Computed values

Compound & Space group & Case & Theory & Remark & Result \\
\hline
wurtzite GaN & P6$_{3}$mc & complex formed by Ca at the Ga position and Cd at the Ga position, M$_{tot}$ = 1 μ_B at q = -1, M$_{tot}$ = 0 μ_B at q = -2, metastable state at q = -2 & r2SCAN + one-dimensional multiphonon theory with HSE06 coupling & the pair isn't bound at some charges; other routes probably dominate; such values missed their lab check badly, and real capture can be far faster & electron capture cross-section σ$_{n}$ at 300 K via direct multiphonon emission, defect charge q = -1 before capture 2.6e-22 cm² \\
polar orthorhombic (Pca21) HfO2 with Sc on 6.25% of the cation sites and compensating vacancies on 1.56% of the O sites & - & clamped to the polar phase's (111) plane at -1% biaxial strain, in its own lowest orientation, one quasi-random Hf30Sc2O63 cell & DFT-PBEsol & not checked against measurements & energy above the polar Pca2_1 film -0.6 meV per formula unit \\
loss of N$_{2}$ from Cr(CO)$_{5}$(N$_{2}$) to give Cr(CO)$_{5}$ in the gas phase & - & - & PBE0-D3(BJ)//ωB97X-D3(BJ) & not checked against measurements & bond dissociation energy (BDE) at 0 K 0.94 eV \\
β-Si$_{3}$N$_{4}$(0001) terminated with 6.0 NH$_{2}$ and 6.0 NH groups per nm² & - & reaction N-Zr(C5H5)(NH2)2* + NH3 → N-Zr(NH2)3* + CpH (co-reactant's ligand exchange; following N-H* + ZrCp(NMe2)3 → N-Zr(C5H5)(NMe2)2* + HNMe2 and then N-Zr(C5H5)(NMe2)2* + NH3 → N-Zr(C5H5)(NH2)(NMe2)* + HNMe2 and then N-Zr(C5H5)(NH2)(NMe2)* + NH3 → N-Zr(C5H5)(NH2)2* + HNMe2; the grafted Zr is bonded to one NH of the surface), simulation box cross-sectional area: 1.50 nm2 & HSE06-D3(BJ)//r2SCAN+rVV10 & - & calculated thin-slab band gap with surface states for the starting surface 4.11 eV; pre-reaction HOMO level of the slab relative to E$_{vac}$ -4.96 eV; position of the initial slab's lowest empty electronic state relative to E$_{vac}$ -0.86 eV; calculated thin-slab band gap including surface states at the transition state 3.71 eV; calculated thin-slab band gap with surface states for the product surface after any gaseous product has desorbed 4.08 eV; post-reaction HOMO level of the slab relative to E$_{vac}$ (any gaseous by-product removed) -4.99 eV \\
bare Si(100), with buckled dimers (p(2×2)) & - & reaction Si(OEt)4 → Si(OEt)3* + OEt* (dissociative adsorption), 1.18 nm² cell & r2SCAN+rVV10 & its k-points omit Γ, so the gap may be too wide & calculated thin-slab band gap with surface states for the starting surface 0.45 eV; calculated thin-slab band gap including surface states at the transition state 0.63 eV; calculated thin-slab band gap including surface states with the products adsorbed 0.65 eV \\
monoclinic HfO$_{2}$ & - & complex formed by Si at the Hf position and an interstitial Li atom, charge 0, spin 1/2, about C1 symmetry, nucleus: Si with 3 O at 1.64 to 1.67 Å and 1 Li at 2.36 Å, part of the defect and with the most spin & DD-PBE0 on HSE06 geometries & this charge is never the stable one & net unpaired spin inside the atomic Voronoi polyhedron 0.531 electrons \\
clean germanium (100) surface with p(2×2) dimer buckling & - & band of the symmetric C-H stretch of CH2 bonded to C and N (the lower in wavenumber of 2 such; one mode per cell) at the reacting site after the step Hf(NEtMe)4 → Hf(NEtMe)3* + NEtMe*, computational cell 1.3 nm² in area & DFT-PBEsol & not checked against measurements; another conformer than in r2SCAN+rVV10; the product may have lower forms; rough, from few k-points & in-plane IR intensity per cell (x + y) 46 km/mol \\
amorphous indium gallium zinc oxide with an atomic ratio of In:Ga:Zn = 1:1:2 & - & O atom (bonded to 1 In and 2 Zn at 1.89 to 2.13 Å), defect-free quenched configuration #8 & LAK on r2SCAN geometries & such values missed their lab check; a learned potential made the glass & C_Q(¹⁷O) -2.61 MHz \\
Ir(hfac)(CO)2 adsorbed on Ir(211) precovered with 7.7 O per nm² & - & 1.82 nm² cell, hfac: hexafluoroacetylacetonate & optB88-vdW//rev-vdW-DF2 & the same calculation in rev-vdW-DF2 missed its lab check on clean surfaces; an adsorbed state may be short-lived; it binds differently on the clean surface & ΔΔE_ads vs. clean surface (positive = weaker binding) 2.49 eV \\
a-In-Zn-O (cation ratio In:Zn = 1:2) & - & O atom (bonded to 3 Zn; to 1 In and 3 Zn without the defect; 1.61 Å from the defect) at interstitial H (charge +1; as a hydroxyl; nearest metals Zn at 2.2 Å, In at 2.5 Å, In at 2.7 Å, Zn at 2.8 Å and Zn at 2.9 Å) & LAK on r2SCAN geometries & such values missed their lab check; a learned potential made the glass & C_Q(¹⁷O) 2.48 MHz \\
Co(0001) clean surface & - & reaction Cl* + H* → HCl (ligand's removal by adsorbed hydrogen; following HCl → Cl* + H*), slab model with a 0.84 nm² lateral cell & r2SCAN+rVV10 & - & R(H-Cl) in the transition-state geometry, new bond 1.30 angstrom; length of the shortest of 3 scissile H–Co bonds in the TS geometry 2.61 angstrom; TS bond length r(H–Co), longest of 3 bonds broken in the reaction 3.64 angstrom; length of the shortest of 3 scissile Cl–Co bonds in the TS geometry 2.81 angstrom; TS bond length r(Cl–Co), longest of 3 bonds broken in the reaction 3.84 angstrom; lower limit of the transition-state imaginary frequency 204 cm⁻¹ \\
hydroxylated m-ZrO$_{2}$(001) surface with 7.5 nm⁻² of bridging OH & - & reaction O-Zr(C5H5)(NMe2)2* + H2O → O-Zr(C5H5)(NMe2)(OH)* + HNMe2 (co-reactant's ligand exchange; following O-H* + ZrCp(NMe2)3 → O-Zr(C5H5)(NMe2)2* + HNMe2; the grafted Zr is bonded to two O and one OH of the surface), simulation box cross-sectional area: 1.07 nm2 & r2SCAN+rVV10 & - & pre-reaction HOMO level of the slab relative to E$_{vac}$ -5.28 eV; position of the initial slab's lowest empty electronic state relative to E$_{vac}$ -2.21 eV; μ$_{z}$(TS) − μ$_{z}$(initial surface) per cell with z pointing out of the surface -0.01 e Å; Hirshfeld (stockholder) charge of the reacting N atom in the transition structure -0.25 e \\
RhH(PF$_{3}$)$_{4}$ on Rh(111) with 7.6 preadsorbed H atoms per nm² & - & slab area 1.57 × 10⁻¹⁴ cm² per cell & rev-vdW-DF2 & - & q$_{ads}$ (Bader) -0.40 e; work function change upon adsorption, ΔΦ 0.38 eV; highest harmonic vibrational frequency of the adsorbate 1226 cm⁻¹ \\
a-InGaZnO$_{4}$ (cooling rate 3 K/ps) & - & O atom (bonded to 2 In, 1 Ga and 1 Zn; to 2 In and 1 Ga without the defect; 2.99 Å from the defect) at an O vacancy holding two H (charge 0; as two H on metals; the missing O was bonded to 2 In and 2 Zn; nearest metals In at 2.0 Å, Zn at 2.0 Å, Zn at 2.2 Å, In at 2.7 Å and Ga at 3.3 Å) & DFT-r2SCAN & not checked against measurements; a learned potential made the glass; with the core hole its sign may differ & O 1s XPS binding energy shift (initial-state approximation) referenced to the mean of all O sites in the defect-free film -0.06 eV; ΔE$_{B}$(O 1s, initial state) with respect to the same site in the defect-free cell 0.16 eV \\
BAs & F-43m & N on As's site at the coherent twin boundary on (111), a rotation twin, charge 0 & PBEsol on rescaled r2SCAN geometries (VASP) & not checked against measurements & E$_{seg}$ at the site nearest the fault plane, negative for binding 0.085 eV; E$_{seg}$ at the most stable site near the fault, negative for binding 0.003 eV \\
hafnon (HfSiO$_{4}$) & - & complex formed by antisite Si on the Hf sublattice and a vacancy on the Hf sublattice, ground-state configuration in each charge state & DFT-r2SCAN & the supercell may bias an open shell's anisotropy; not checked against measurements & minimum principal component of the elastic dipole tensor for q = 0 (positive = expansive) -2.5 eV; median of the three elastic dipole tensor eigenvalues for the defect with charge 0 (positive when the crystal tends to expand) 6.2 eV; highest principal component of the elastic dipole tensor, P$_{max}$ (charge state 0, positive for expansion of the host) 18.5 eV \\
amorphous indium gallium zinc oxide with an atomic ratio of In:Ga:Zn = 1:3:6 & - & O atom (bonded to 1 In, 1 Ga and 1 Zn; 2.86 Å from the defect) at interstitial H (charge -1; as a hydroxyl; nearest metals Zn at 2.4 Å, In at 2.6 Å, Ga at 2.6 Å, Ga at 2.6 Å and Zn at 2.7 Å) & DFT-r2SCAN & not checked against measurements; a learned potential made the glass; metals trap two of the electrons, and in HSE06 such forms are almost never as stable as charge +1; without the cell's charged background, about 0.2 eV higher per unit of positive charge; with the core hole its sign may differ & O 1s XPS binding energy shift (initial-state approximation) referenced to the mean of all O sites in the defect-free film -0.23 eV; ΔE$_{B}$(O 1s, initial state) with respect to the same site in the defect-free cell 0.04 eV \\
zero-bias (short-circuit) capacitor with Ir(110) contacts on both sides of a P21/c ZrO$_{2}$(001) layer & - & 8 cation planes, clamped to the polar-phase lattice, diad axis a along the polar phase's long axis, fcc iridium electrodes lattice-matched to the film, ideally abrupt, monodomain & r2SCAN+rVV10 & the same calculation in HSE06 missed its lab check & average electron Schottky barrier of the top and bottom interfaces 1.42 eV; mean VBO of the two electrode interfaces (E$_{F}$ − E$_{V}$) 2.77 eV \\
ferroelectric o-phase (Pca21) Hf$_{0.5}$Zr$_{0.5}$O$_{2}$ (111) layer between two grounded Ru (0001) contacts & - & 6 cation planes thick, ordered alloy, hcp Ru strained to fit the film, abrupt single-domain model, polarization counted from cubic fluorite, with Ge in place of all the outermost cations at its top interface, polarized away from the top interface & r2SCAN+rVV10 & not checked against measurements & top-interface n-type SBH change from its stoichiometric value 0.68 eV \\
reaction Ni(tmeda)Cl2(g) + 4/21 O3(g) → Ni(s) + 6/7 tmeda(g) + 2/7 HCN(g) + 4/7 CO(g) + 2 HCl(g) & - & tmeda: tetramethylethylenediamine & optB88-vdW//rev-vdW-DF2 & this method missed its lab check, putting depositions too far uphill & ZPE-uncorrected reaction energy (electronic energies only) 0.78 eV; free energy of reaction, ΔG$_{r}$, at 200 °C and a partial pressure of 1 bar for each gas -1.49 eV; free energy of reaction, ΔG$_{r}$, at 300 °C and a partial pressure of 1 bar for each gas -1.89 eV; free energy of reaction, ΔG$_{r}$, at 400 °C and a partial pressure of 1 bar for each gas -2.29 eV \\
ordered Ga$_{0.75}$Al$_{0.25}$P & P-43m & As at the Al position, alloy with an ordered atomic arrangement & DFT-r2SCAN & - & unpaired-electron count n$_{unp}$ at a net charge of +2 0.0; unpaired-electron count n$_{unp}$ at a net charge of +1 1; unpaired-electron count n$_{unp}$ at a net charge of 0 0.0; unpaired-electron count n$_{unp}$ at a net charge of -1 1; As local moment for q = +1 (PAW sphere) 0.08 μ_B; As local moment for q = -1 (PAW sphere) 0.19 μ_B \\
Ru transport along the Σ11 (113)/[1-10] symmetric tilt grain boundary in face-centred cubic Cu & - & - & DFT-PBEsol & the same calculation in r2SCAN missed its lab check & segregation energy relative to the most stable site in bulk Cu (negative = favourable) 0.00 eV \\
saddle point for the gas-phase WCl$_{5}$ + PH$_{3}$ → W(PH$_{2}$)Cl$_{4}$ + HCl protonolysis reaction & - & doublet PES & ωB97X-D3(BJ) & - & imaginary frequency magnitude 703 cm⁻¹; Hirshfeld charge of the first reactant fragment -0.12 e; integrated spin density on the atoms of reactant 1 1.01 \\
TiN(111) with a complete NH monolayer at the would-be N positions & - & surface N atom (bonded to 2 H and 3 Ti; donating an H bond to Br; 0.2 Å above the adsorbate-free surface's top heavy atom) beside reacted HBr (split into Br (with no bond to the surface) and H (on N)), adsorbed at a surface density of 1.08 × 10¹⁴ per cm² & r2SCAN+rVV10 & an idealized termination; other products may be lower & d$_{min}$(N–H) 1.02 angstrom; longest N–H bond length 1.05 angstrom; d$_{min}$(N–Ti) 2.14 angstrom; longest N–Ti bond length 2.30 angstrom; hydrogen-bond distance from the donated H to the Br acceptor 2.25 angstrom \\